Simulation summary

Calculations on KZr$_3$O$_6$ (space group Cm) with r²SCAN yield a K-site bond length averaged over the 4 nearest neighbours of 2.510 Å.